Computed values

hexagonal boron nitride ((0001)-plane biaxial strain: +2%) was studied in rev-vdW-DF2, where its lattice constant a equals 2.560 Å, its lattice constant c equals 6.569 Å, its density equals 2.210 g/cm³, its mean distance to the nearest neighbour equals 1.478 Å, its shortest distance from N to its first shell of neighbours equals 1.478 Å and its longest distance from N to its first shell of neighbours equals 1.478 Å. In experiments on unstrained BN (h-BN, P63/mmc), a = 2.504, c = 6.66 Å (298 K, X-ray structural analysis). In experiments on unstrained BN (hexagonal, P63/mmc), the density is 2.2 g/cm³.

Cu2CdSnO4 in C2/m was studied in MACE-MPA-0 (machine-learned potential), where its lowest optical phonon at the zone centre (negative if imaginary) equals 65.78 cm⁻¹.

Within MACE-MPA-0 (machine-learned potential), gallium aluminum oxide (GaAl$_{3}$O$_{6}$) in Pm is found to have a formation energy of -2.75 eV/atom.

Within PBEsol, intermetallic Fe$_{4}$CoNi$_{3}$ in I4/mmm (uniaxially strained by +3% along [001]) is found to have a magnetic moment of 1.63 μB/atom.

titanium niobium vanadium oxide (Ti$_{2}$NbVO$_{8}$) in Immm ((010)-plane biaxial strain: -1.6%) was studied in PBEsol, where its longest distance from Ti to its first shell of neighbours equals 1.962 Å and its strain normal to the (010) plane equals 0.577 %.

CsLiMoO4 in Cm was studied in PBEsol, where its mean distance from the Cs site to its first shell of neighbours equals 3.214 Å.

zirconium titanium oxide (ZrTi$_{3}$O$_{8}$) in C222 was studied in PBE, where its longest distance from Zr to its first shell of neighbours equals 2.126 Å.

Within LDA, ScGe$_{2}$SbSe$_{5}$ in P3m1 is found to have a hole mass (harmonic mean over directions) of 0.945 m_e.